Simulation summary

Hf3Ir5B2 [P4/mbm], holes by r²SCAN with spin–orbit coupling (remark: The undoped crystal's own electrons and holes change the coefficient by 10 μV/K or more up to 10²¹ per cm³ at 300 K, up to 10²¹ at 600 K and up to 10²¹ at 900 K, and the second set's often at heavier doping and lower temperature too. Those values, of which some even have their sign reversed, hang on the overlap, and on giving electrons and holes the same relaxation time. r2SCAN can close a real gap. HSE06 gives these bands no gap) -> Seebeck coefficient α for a doping density of 1e+18/cm³ at 300 K -1 μV/K, Seebeck coefficient α for a doping density of 1e+19/cm³ at 300 K -1 μV/K, Seebeck coefficient α for a doping density of 1e+20/cm³ at 300 K -1 μV/K, Seebeck coefficient α for a doping density of 1e+21/cm³ at 300 K -1 μV/K
PdPt2B [Cmcm] by r²SCAN -> asymmetry parameter η of the B EFG tensor 0.37
Fr2MoF5 [P4/mmm] by r²SCAN with spin–orbit coupling -> MAE per unit volume -0.097 MJ/m³, MCA energy -0.12 meV per magnetic atom
MoSeS on BiTeCl by r²SCAN+rVV10 with HSE06 band edges (remark: this method failed a lab check: barrier for holes) -> band offset VBM(BiTeCl) − VBM(MoSeS) -0.847 eV
amorphous Co62Zr20B13Mo5 by r²SCAN (remark: a learned potential made the glass; the density missed its lab check) -> mean coordination by solid-angle shells 11.920, mean bond length by solid-angle shells 2.599 Å
AgCrP2Se6 [C2, no. 5] by r²SCAN+rVV10 -> F_vib(200 K) 8 meV per atom
BaSr3Ir [Pmn21] by r²SCAN+rVV10 -> Vzz(Ba) 1.20 ×10²¹ V/m², asymmetry parameter η of the Ba EFG tensor 0.17, magnitude of the Ba quadrupole coupling constant 6.87 MHz, position of the highest-frequency peak in the barium NQR spectrum 3.45 MHz, Vzz(Ir) 11.6 ×10²¹ V/m², asymmetry parameter η of the Ir EFG tensor 0.27
RhPt2Zn5 [I4/mmm] by r²SCAN -> Vzz(Pt) 19.7 ×10²¹ V/m², asymmetry parameter η of the Pt EFG tensor 0.00
PbOsF6 [P-1] by r²SCAN -> asymmetry parameter η of the Pb EFG tensor 0.22, Vzz(Os) 34.9 ×10²¹ V/m², asymmetry parameter η of the Os EFG tensor 0.36, magnitude of the Os quadrupole coupling constant 725 MHz, position of the highest-frequency peak in the osmium NQR spectrum 370 MHz
Na3PaF8 [I4/mmm] by GW (G₀W₀@r²SCAN) -> calculated bandgap energy 8.94 eV
CuSiSr [P-6m2, no. 187] by r²SCAN -> daylight transmittance of a 10 nm film 39 %
Mn2N [Cmcm, no. 63] by r²SCAN (remark: metallic, and in good metals electrons carry most of the heat) -> B/G 1.17, longitudinal sound velocity vL 6.35 km/s, shear-wave speed cs 4.02 km/s, average speed of sound 4.42 km/s, Debye temperature 590 K, minimum lattice thermal conductivity 1.6 W/m-K
Ga3Ir2RhZr3 [P-62m, no. 189], 193Ir Mössbauer spectrum by r²SCAN -> ΔEQ(Ir) 6.33 mm/s, Vzz(Ir) 41.1 ×10²¹ V/m², asymmetry parameter η of the Ir EFG tensor 0.00
Au3NbTe4 [P-43m, no. 215], Ba substitutional on Au by HSE (remark: further charges may be stable) -> (0/−) acceptor level above the valence band 1.16 eV, (0/−) acceptor level below the conduction band 0.41 eV
In2S5Zn2 [P6_3mc, no. 186], hole carriers by HSE06 with spin–orbit coupling -> (PF/τ)_max (300 K) 7.6 ×10¹⁰ W/(m K² s), (PF/τ)_max (600 K) 16 ×10¹⁰ W/(m K² s), (PF/τ)_max (900 K) 20 ×10¹⁰ W/(m K² s)
F6FrPo [R-3m, no. 166] by r²SCAN -> distance to the convex hull 0.0 meV per atom, density 5.34 g/cc, heat of formation with spin-orbit effects included -2.231 eV per atom